Computed values

Compound	Space group	Case	Theory	Remark	Result
Hf2VPt	Fm-3m	-	MACE-MPA-0 (machine-learned potential)	-	cell volume per atom 17.9 Å³ per atom
alpha-KrF2	I4/mmm	at 4 GPa	LDA (VWN)	-	computed band gap 2.96 eV
Mg2CaBN3	P63/mmc	-1.5% biaxial strain in the (0001) plane, other dimensions held	DFT-PBEsol	-	D(E) averaged from about 0.4 eV below to about 0.4 eV above E_F 0.198 states/eV per atom; strain energy per atom 4.104 meV per atom; mean in-plane stress σ_∥ (positive = tensile) -3.204 GPa
Ga2AlP2Sb	P3m1	at 1.5 GPa	HSEsol	-	computed band gap 0.53 eV
hexagonal TiRuAl₂	P-6m2, No. 187	-	PET-OMAD-S (machine-learned potential)	without LO-TO splitting	highest Γ-point phonon frequency 372 1/cm
anatase (titanium dioxide)	-	+1.6% uniaxial strain along [001]	DFT-PBEsol	-	strain energy per atom 0.939 meV per atom; uniaxial stress (tension positive) 1.661 GPa
tetragonal MoPd₃	I4/mmm, No. 139	-	SevenNet-0 (machine-learned potential)	-	bulk elastic modulus 195 GPa
tetragonal Na₄OBrI	I4mm, No. 107	-	DFT-r2SCAN	-	cell volume per atom 23.0 Å³ per atom